First-principles data

Langmuir–Hinshelwood step NH3* + F* → NH2* + HF* on the (0001) surface of Ru precovered with 11.8 F per nm², 1.02 nm² cell by RPBE//rev-vdW-DF2 (remark: not checked against measurements; an adsorbed state may be short-lived) -> ΔE of reaction with adsorbates at infinite separation 0.78 eV
reaction Al(iPr-amd)(C2H5)2* → Al(iPr-amd)(C2H5)* + C2H5* on Al-terminated Ni2Al3(10-11), iPr-amd: N,N'-diisopropylacetamidinate by optB88-vdW//rev-vdW-DF2 (remark: this method puts whole depositions too far uphill) -> ΔE of reaction with adsorbates at infinite separation -0.98 eV
amorphous GeS2, reaction S-S + CH3OH → S-OCH3 + H-S of one molecule with one S-S bond, at one 2.06 Å bond picked for a low transition state, with the attacked S bonded to 1 S and 1 Ge, and the leaving S to 1 S and 1 Ge at an angle of 93° to the bond by PBE0-D3(BJ) on r2SCAN+rVV10 geometries (remark: the same calculation in r2SCAN+rVV10 missed its lab check on reaction energies; a learned potential made the glass) -> net reaction energy E_rxn (reference: molecule in vacuum and empty glass matrix, negative values favorable) 0.78 eV
the reaction cyclo[CCH2CH2CCHCH2CHCH]* → cyclo[CCCH2CH2CCHCH2CH]* + H* on Ir(100) by RPBE//rev-vdW-DF2 (remark: not checked against measurements) -> ΔE of reaction with adsorbates at infinite separation -0.47 eV
reaction RhO(Cp)* → Rh(Cp)* + O* on Rh(100) by RPBE//rev-vdW-DF2 (remark: this method puts whole depositions too far uphill; a bond is so stretched that an adsorbate may be little more than its pieces) -> ΔE of reaction with adsorbates at infinite separation -0.52 eV
rearrangement of Hf(NH2)Cl* into Hf(HCl)(NH)* on the Hf/N termination of HfN(100) by RPBE//rev-vdW-DF2 (remark: this method puts whole depositions too far uphill) -> ΔE of reaction with adsorbates at infinite separation 3.26 eV
phosphosilicate glass (PSG) with P:Si = 1:8 (Si32P4O74 model), reaction P-O + H2S → P-SH + H-O of one molecule with one P-O bond, mean over 3 typical bonds by r2SCAN on r2SCAN+rVV10 geometries (remark: the same calculation in r2SCAN+rVV10 missed its lab check on reaction energies; the glass is a bond-switching model) -> net reaction energy E_rxn (reference: molecule in vacuum and empty glass matrix, negative values favorable) 1.27 eV
reaction Al(Me-amd)(C2H5)* → Al(Me-amd)* + C2H5* on Al/Cu-terminated θ-CuAl2(101), Me-amd: N,N'-dimethylacetamidinate by r2SCAN+rVV10//rev-vdW-DF2 (remark: this method puts whole depositions too far uphill) -> ΔE of reaction with adsorbates at infinite separation 0.00 eV
dissociation of adsorbed AlBrI into AlBr* and I* on Al-terminated ZrAl3(110) (D0₂₃ structure) by optB88-vdW//rev-vdW-DF2 (remark: this method puts whole depositions too far uphill) -> ΔE of reaction with adsorbates at infinite separation 0.06 eV
the reaction CH3CH2CH2* → CH3CHCH2* + H* on Al-terminated NiAl(100) by rev-vdW-DF2 (remark: not checked against measurements) -> ΔE of reaction with adsorbates at infinite separation -0.37 eV
the reaction NH3* + I* → NH2* + HI* on Mo/Si-terminated tetragonal MoSi2(110) by optB88-vdW//rev-vdW-DF2 (remark: not checked against measurements) -> ΔE of reaction with adsorbates at infinite separation 1.30 eV
surface reaction Al(CH3)2_ads → Al(CH3)_ads + CH3_ads at the Al/Ru-terminated (110) surface of RuAl by RPBE//rev-vdW-DF2 (remark: this method puts whole depositions too far uphill) -> ΔE of reaction with adsorbates at infinite separation -0.13 eV
SiH3Cl* dissociation into SiH2Cl* and H* on Si-terminated CoSi2(111) with 5.4 preadsorbed Co atoms per nm², 1.12 nm² cell by r2SCAN+rVV10//rev-vdW-DF2 (remark: not checked against measurements; may include the slab's own magnetism; an adsorbed state may be short-lived; it may split as it lands) -> ΔE of reaction with adsorbates at infinite separation -0.55 eV